Simulation summary

Task: estimate the r2SCAN with a full core hole result for an O atom (neighbours Ga at 1.83 Å (which has 4 O), Zn at 1.89 Å (4 O), Zn at 2.05 Å (5 O)) in InGaZnO<sub>4</sub> with an amorphous structure (defect-free, quenched sample 6, 1 eV broadening, energy scale calibrated to ZnO's measured peak) (remark: such values missed their lab check; a learned potential made the glass).
Answer: onset energy of the oxygen K-edge NEXAFS spectrum at the 0.25 Mb level 532.18 eV, absorption-weighted mean photon energy ⟨E⟩ at the O K edge from 528 to 548 eV 538.65 eV, position of the 1st of 2 absorption peaks at the O K edge 535.1 eV and O K-edge photoabsorption peak location (no. 2 of 2) 537.5 eV